Computed values

According to DFT (r2SCAN), Al4CuZr2 (Cmcm, no. 63) has an interband ε2 (3 eV) of 17 and an interband ε2 (5 eV) of 13.